First-principles data

3C-SiC(001) (2×1), H-covered apart from the site, reaction Cl* + H* → HCl(g) (recombinative desorption) at the two atoms of one dimer (Si-Cl and Si-H), 1.52 nm² slab cell
functional: r2SCAN+rVV10
remark: this method missed its lab check on barriers; no saddle was found
activation barrier: 3.99 eV

adsorbate-free In0.5Ga0.5As(110), etch step *AsH2 + *AsH → *As + AsH3(g) (AsH3 forming from AsH2 and a neighbouring AsH; once the site has reacted with 3 HCl), periodic slab with a lateral area of 1.46 nm²
functional: r2SCAN+rVV10
remark: not checked against measurements; a higher saddle may lie on the way; the alloy is an ordered stand-in; the initial surface may have a lower form; the product's form varies between like surfaces; the saddle covers only a later part of the step; the saddle covers only part of the step
reverse barrier (from the adsorbed products): 0.56 eV

amorphous In-Ga-Zn oxide (In:Ga:Zn = 5:1:6), Zn atom (bonded to 4 O; 3.03 Å from the defect) at an O vacancy holding one H (charge -1; as H on metal; the missing O was bonded to 2 In and 2 Zn; nearest metals Zn at 1.8 Å, In at 1.9 Å, In at 1.9 Å, Zn at 2.5 Å and Zn at 3.1 Å)
functional: DFT-r2SCAN
remark: not checked against measurements; a learned potential made the glass; the structure isn't a minimum in HSE06; metals trap two of the electrons, and in HSE06 such forms are almost never as stable as charge +1; without the cell's charged background, about 0.2 eV higher per unit of positive charge; with the core hole its sign may differ
initial-state Zn 1s binding-energy shift (relative to its element's mean in the defect-free film): 0.53 eV
initial-state Zn 1s binding-energy shift (relative to the same atom without the defect): 0.23 eV

Ga3AlP4 (P-43m), Ir on Ga's site, an ordered alloy
functional: DFT-r2SCAN
Bader charge of the Ir atom (defect charge +2): -0.14 e
Bader charge of the Ir atom (defect charge +1): -0.14 e

stibnite Sb2S3 (Pnma), Ir_Sb, Wyckoff position 4c, coordinated by 5 S at an average distance of 2.70 Å
functional: DD-RSH-CAM
remark: this charge state isn't settled
distance from the Ir atom to its nearest neighbour, S (charge -4): 2.33 Å
displacement of the Ir atom from the lattice site (charge -4): 0.42 Å

amorphous multicomponent oxide with In, Ga and Zn cations in a mole ratio of 2:3:1, mean spectrum of 8 random O atoms, melt-quench model no. 7, without defects, 1 eV smearing, energy calibration from the experimental ZnO peak position
functional: r2SCAN with half a core hole
remark: not checked against measurements; a learned potential made the glass
peak cross-section of the O K-edge absorption (1st of 2 peaks): 0.93 Mb
peak cross-section of the O K-edge absorption (2nd of 2 peaks): 1.08 Mb

the aqueous cleavage of the Si-H bond of Si(OH)3-H by NH2O⁻, 3 further explicit waters, etchant at 1 mol/L, associative path
functional: ωB97M-V/SMD//B3LYP-D4
remark: this method missed its lab check
electronic energy of the reactant complex relative to the separated reactants: -90.8 kJ/mol
electronic energy of the first transition state relative to the separated reactants (Si-O forms): -53.6 kJ/mol
electronic energy of the first intermediate relative to the separated reactants (adduct): -72.3 kJ/mol
electronic energy of the second transition state relative to the separated reactants (Si-H breaks): -14.5 kJ/mol
electronic energy of the second intermediate relative to the separated reactants (with the bond broken and a new group on the center): -42.4 kJ/mol
electronic energy of the third transition state relative to the separated reactants (H transfer): -41.9 kJ/mol

interstitial Ni in amorphous Al3O3N, charge state +3, EF at midgap, averaged over the lowest-energy site of each cell
functional: HSE06 on r2SCAN geometries
remark: not checked against measurements; a learned potential made the glass; the glass settled further in some cells
solution energy (against a free Ni atom): -0.32 eV

O vacancy with added S near the amorphous HfO2/amorphous SiO2 interface, 0.3 Å deep in a-HfO2, measured from interface 1
functional: DFT-HSE06
remark: one site in one model; a metastable level; the glass itself may hold the carrier; includes a wider rearrangement of the stack; an unsure charge correction; this method missed its lab check
transition level above valence band of amorphous HfO2 (+4/+3): 0.55 eV

rutile SnO2, Zn_Sn-N_O, charge +2, spin 1/2, about C1 symmetry, nucleus: Sn with 6 O at 2.03 to 2.30 Å, 3.34 Å from the atom with the most spin
functional: DFT-HSE06
remark: the isotropic part lacks core polarization
isotropic ¹¹⁹Sn hyperfine coupling a: -44.9 MHz
axial ¹¹⁹Sn hyperfine coupling b (A∥ = a + 2b): -2.71 MHz

amorphous multicomponent oxide with In, Ga and Zn cations in a mole ratio of 2:1:1, In atom (bonded to 6 O; 3.60 Å from the defect) at an O vacancy holding one H (charge +1; as H on metal; the missing O was bonded to 1 In, 2 Ga and 1 Zn; nearest metals Ga at 1.8 Å, Zn at 1.8 Å, In at 2.2 Å, Ga at 2.9 Å and In at 3.7 Å)
functional: DFT-r2SCAN
remark: such values missed their lab check, which had only other elements; a learned potential made the glass
quadrupole coupling C_Q of ¹¹⁵In: -152 MHz
field-gradient asymmetry η: 0.83

hydroxylated monoclinic-phase HfO2 (-111), OH site density 2.3 per nm² terminal plus 2.3 per nm² bridging, reaction O-Sn(NMe2)3* + H2O → O-Sn(NMe2)2(OH)* + HNMe2 (co-reactant's ligand exchange; following O-H* + Sn(NMe2)4 → O-Sn(NMe2)3* + HNMe2; the grafted Sn is bonded to two O of the surface), 1.31 nm² slab cell
functional: transition-state theory on rev-vdW-DF2//r2SCAN+rVV10
remark: r2SCAN+rVV10 missed its lab check on barriers; a higher saddle may lie on the way; the barrier may be largely the molecule's release from another site
log10 of the rate of crossing the barrier in s⁻¹ (from the gas at 1 Torr, per free site, 300 °C): 2.5
log10 of the rate of crossing the barrier in s⁻¹ (from the gas at 1 Torr, per free site, 400 °C): 2.5
log10 of the rate constant of crossing the barrier in s⁻¹ (from the adsorbed state, 100 °C): -1.3
log10 of the rate constant of crossing the barrier in s⁻¹ (from the adsorbed state, 200 °C): 1.9
log10 of the rate constant of crossing the barrier in s⁻¹ (from the adsorbed state, 300 °C): 3.9
log10 of the rate constant of crossing the barrier in s⁻¹ (from the adsorbed state, 400 °C): 5.4